Computed values

r2SCAN+rVV10 gives the band of the O-H stretch of OH bonded to Si (the higher in wavenumber of 2 such; one mode per cell) at the reacting site after the step O-SiMe3* + Al2Me6 → O-Al2Me5* + SiMe4 (earlier: SiMe3(NMe2) binds at O-H and loses NMe2 as HNMe2) on SiO₂(101) (α-cristobalite, 4.9 single silanols/nm²) (in-plane cell area of 1.6 nm²) (remark: the product may have lower forms) a mean length of the stretching bonds of 0.960 Å and a Cartesian force constant between the bond's two atoms (along the bond) of 50.6 eV/Å².